Simulation summary

formula & symmetry & case & observed & theory & result \\
\hline
chalcopyrite-type ZGP & - & - & - & mBJ & electron effective mass m* 0.40 m0 \\
indium monosulfide & - & 2D sheet & - & DFT-LDA & electron affinity (EA) 4.89 eV \\
chalcopyrite silver indium diselenide & I-42d, #122 & - & formation enthalpy -241.8 kJ/mol & GGA-PBEsol & enthalpy of formation -0.37 eV per atom \\
Sc2InN3 & P3m1, #156 & - & - & AM05 & electron effective mass m* 0.28 m0 \\